Calculated properties

ordered Hf0.5Zr0.5O2 (#7), O vacancy neighboring a La substitutional on Hf, polar orthorhombic phase, Hf and Zr in alternate (001) planes, charge 0, spin 1/2, on the O site with 2 Hf and 1 Zr at a mean 2.11 Å, about C1 symmetry, nucleus: Zr with 7 O at 2.04 to 2.27 Å, 3.53 Å from the atom with the most spin / PBEsol on HSE06 geometries / quadrupole coupling eQVzz/h of ⁹¹Zr: 21.3 MHz / net spin on the atom (in its Voronoi cell): 0.010 electrons
monoclinic zirconia (#14), O vacancy neighboring an Y substitutional on Zr, charge 0, spin 1/2, on the O site with 3 Zr at a mean 2.09 Å, about C1 symmetry, nucleus: Zr with 7 O at 2.06 to 2.27 Å, 3.4 Å from the atom with the most spin / r²SCAN on HSE06 geometries (remark: not checked against measurements) / quadrupole coupling eQVzz/h of ⁹¹Zr: -26.6 MHz